{"formula": "Zn3SSeTe", "sg": "P3m1", "case": "-0.75% biaxial strain in the (0001) plane", "xc": "PBE+D3(BJ)", "hole mass (harmonic mean over directions) [m_e]": 0.233, "energy relative to the unstrained cell [meV/atom]": 1.029, "mean in-plane stress, positive in tension [GPa]": -0.923}
{"formula": "O6Pb2TiZr", "sg": "Fm-3m, no. 225", "xc": "AM05", "hole mass (harmonic mean over directions) [m_e]": 0.438}
{"formula": "Mo4S3Se5", "sg": "Cm, no. 8", "xc": "LDA", "hole mass (harmonic mean over directions) [m_e]": 0.895}
{"formula": "Mg3STe2", "sg": "P-3m1", "xc": "WC", "hole mass (harmonic mean over directions) [m_e]": 0.323}
{"formula": "Cl6LiNb", "sg": "R-3, no. 148", "xc": "PW91", "hole mass (harmonic mean over directions) [m_e]": 2.849}
{"formula": "Ag2AlGaO4", "sg": "C2/m, no. 12", "case": "at 20 GPa", "xc": "GGA-PBEsol", "remark": "doubtful", "hole mass (harmonic mean over directions) [m_e]": 1.129}
{"formula": "wurtzite CdS", "xc": "r²SCAN", "hole mass (harmonic mean over directions) [m_e]": 0.407, "experimental value": "hole mass 0.8 m_e (wurtzite)"}
{"formula": "La2LiO6Ta", "sg": "P2_1/c, no. 14", "case": "-1% biaxial strain in the (001) plane", "xc": "GGA-PBEsol", "remark": "doubtful", "hole mass (harmonic mean over directions) [m_e]": 1.473}
{"formula": "Cd3O5Si", "sg": "P4/nmm, no. 129", "case": "-0.5% biaxial strain in the (001) plane", "xc": "GGA-PBEsol", "remark": "doubtful", "hole mass (harmonic mean over directions) [m_e]": 1.122}
{"formula": "GaAl3P2As2", "sg": "Pm", "case": "+1.6% uniaxial strain along [001]", "xc": "PBEsol+SOC", "hole mass (harmonic mean over directions) [m_e]": 0.246}
{"formula": "Ge2O6TiZr", "sg": "Pmm2, no. 25", "xc": "r²SCAN", "remark": "doubtful", "hole mass (harmonic mean over directions) [m_e]": 0.679}
{"formula": "AlCu4In3O8", "sg": "P2/m, no. 10", "case": "-1% uniaxial strain along [001]", "xc": "GGA-PBEsol", "remark": "doubtful", "hole mass (harmonic mean over directions) [m_e]": 3.208}
{"formula": "Ge2SbScTe5", "sg": "P3m1, no. 156", "case": "-0.75% biaxial strain in the (0001) plane", "xc": "GLLB-SC", "hole mass (harmonic mean over directions) [m_e]": 0.131}
{"formula": "O2SnZn", "sg": "P4mm, no. 99", "xc": "PBE+D3(BJ)", "remark": "doubtful", "hole mass (harmonic mean over directions) [m_e]": 0.999}
{"formula": "thortveitite-type Ge2In2O7", "case": "+5.4% shear strain between [100] and [010]", "xc": "GGA-PBEsol", "hole mass (harmonic mean over directions) [m_e]": 1.184, "energy relative to the unstrained cell [meV/atom]": 5.720, "shear stress [GPa]": 2.598}
{"formula": "SnTiO3", "sg": "Amm2", "xc": "r²SCAN", "hole mass (harmonic mean over directions) [m_e]": 0.485}
{"formula": "HfO8Ti3", "sg": "C2/m, no. 12", "case": "+0.75% uniaxial strain along [001]", "xc": "WC", "hole mass (harmonic mean over directions) [m_e]": 2.805}
{"formula": "Hf2O6Zr", "sg": "P-3m1, no. 164", "xc": "PW91", "hole mass (harmonic mean over directions) [m_e]": 0.720}
{"formula": "Ba2O6TiZr", "sg": "P4/mmm, no. 123", "case": "+3.6% shear strain between [100] and [001]", "xc": "GGA-PBE", "hole mass (harmonic mean over directions) [m_e]": 1.198}
{"formula": "Al8S2Se3Te3", "sg": "P3m1, no. 156", "xc": "LDA", "hole mass (harmonic mean over directions) [m_e]": 0.318}
{"formula": "CaO6SrZr2", "sg": "P4/mmm, no. 123", "xc": "mBJ", "remark": "doubtful", "hole mass (harmonic mean over directions) [m_e]": 1.536}
{"formula": "InGaAlN3", "sg": "Cmc21", "case": "+1.5% biaxial strain in the (010) plane", "xc": "GGA-PBEsol", "hole mass (harmonic mean over directions) [m_e]": 0.483, "energy relative to the unstrained cell [meV/atom]": 5.277, "mean in-plane stress, positive in tension [GPa]": 4.656}
{"formula": "BrFNa", "sg": "I4/mmm, no. 139", "case": "at 4.5 GPa", "xc": "LDA", "hole mass (harmonic mean over directions) [m_e]": 0.857}
{"formula": "CdMg3Se6Zn2", "sg": "P3m1, no. 156", "xc": "r²SCAN+D4", "hole mass (harmonic mean over directions) [m_e]": 0.516}